the first transition state in the aqueous cleavage of the Sn-O bond of Sn(OH)3-OIn(OH)2(H2O) (a cluster model of an oxide of In, Ga, Zn or Sn, such as IGZO or ITO) by oxalic acid (3 further explicit waters, etchant at 1 mol/L, a path on which the metal first binds the new group; at this point: Sn-O forms) was studied in ωB97M-V/SMD//B3LYP-D4, where its Wiberg index of the developing Sn···O bond equals 0.06.
Within ωB97M-V/SMD//B3LYP-D4, the transition state of the first step in aqueous-phase Sn-O cleavage of the SnO2 model compound SnF3-OSn(OH)3 by HF plus H3O⁺ (3 further explicit waters, etchant at 1 mol/L, its parts already together, a path on which the metal first binds the new group; at this point: Sn-F forms and H transfer) is found to have a Wiberg index of the scissile Sn–O bond to the leaving group of 0.37, an IAO charge on the central Sn atom of 2.08 e, an IAO charge on the leaving O of -0.84 e and a Wiberg index of the developing Sn···F bond of 0.13.